DFT results

Task: estimate the PET-OMat-S (machine-learned potential) result for PtFe3Si4 (space group R3).
Answer: ΔEf -0.48 eV atom⁻¹

Task: estimate the r²SCAN result for C3Ge3Si2 (space group R3m).
Answer: ΔEf 0.98 eV atom⁻¹

Q: What does AM05 give for B6P2AsSb3 (space group P3m1) (remark: doubtful: it includes the strain energy of another functional's geometry)?
A: The ΔEf is 0.19 eV atom⁻¹.

Task: estimate the r²SCAN result for SnAgCu (space group R-3m).
Answer: ΔEf 0.10 eV atom⁻¹

Task: estimate the SCAN result for Cu6CoNb2Ti (space group P4mm) (remark: doubtful: it includes the strain energy of another functional's geometry).
Answer: ΔEf 0.02 eV atom⁻¹

Q: What does AM05 give for BiCdAu6 (space group Pmm2) (remark: doubtful: it includes the strain energy of another functional's geometry)?
A: The ΔEf is -0.05 eV atom⁻¹.

Q: What does AM05 give for In2Ni4Au3 (space group C2/m) (remark: doubtful: it includes the strain energy of another functional's geometry)?
A: The ΔEf is -0.09 eV atom⁻¹.

Task: estimate the GGA-PBEsol result for Al3GaPt4La2 (space group P-4m2).
Answer: ΔEf -1.06 eV atom⁻¹

Q: What does SevenNet-0 (machine-learned potential) give for Pt2Ni2Ru3Rh (space group I4mm)?
A: The ΔEf is 0.09 eV atom⁻¹.

Q: What does GGA-PBEsol give for CuCo5 (space group P-6m2)?
A: The ΔEf is 0.04 eV atom⁻¹.

Task: estimate the LDA result for VMo2WO8 (space group P2/m) (remark: doubtful: it includes the strain energy of another functional's geometry).
Answer: ΔEf -2.46 eV atom⁻¹

Q: What does LDA give for C18H12Cl4 (space group P-1) (remark: doubtful: it includes the strain energy of another functional's geometry)?
A: The ΔEf is -0.06 eV atom⁻¹.

Task: estimate the LDA result for CuNiLaSi2 (space group P4/nmm) (remark: doubtful: it includes the strain energy of another functional's geometry).
Answer: ΔEf -0.73 eV atom⁻¹

Q: What does HSE give for CoTi3Zr3SeS (space group P-6)?
A: The ΔEf is -0.81 eV atom⁻¹.

Task: estimate the OFR2 result for V2ZrSeS5 (space group Cm) (remark: doubtful: it includes the strain energy of another functional's geometry).
Answer: ΔEf -1.16 eV atom⁻¹

Q: What does LDA give for LiCdPS4 (space group I-4) (remark: doubtful: it includes the strain energy of another functional's geometry)?
A: The ΔEf is -0.68 eV atom⁻¹.

Task: estimate the PET-OMat-S (machine-learned potential) result for CuCo3Cr2 (space group P4/mmm).
Answer: ΔEf 0.11 eV atom⁻¹

Q: What does HSE give for BaSr3Zr4O12 (space group P-42m)?
A: The ΔEf is -3.46 eV atom⁻¹.

Q: What does r2SCAN+SOC give for Ta4AlPb (space group I422)?
A: The ΔEf is 0.24 eV atom⁻¹.

Task: estimate the PET-OMat-S (machine-learned potential) result for Pd2NdGe2 (space group I4/mmm).
Answer: ΔEf -0.83 eV atom⁻¹

Q: What does LDA give for VRuCoNi (space group Pmmm)?
A: The ΔEf is -0.21 eV atom⁻¹.

Q: What does r²SCAN give for RhCr (space group Amm2)?
A: The ΔEf is 0.08 eV atom⁻¹.

Task: estimate the MS-PBEl result for SnLu4SiS2 (space group I-4m2).
Answer: ΔEf -1.21 eV atom⁻¹

Task: estimate the r²SCAN result for NiEr2BaO5 (space group Immm).
Answer: ΔEf -3.10 eV atom⁻¹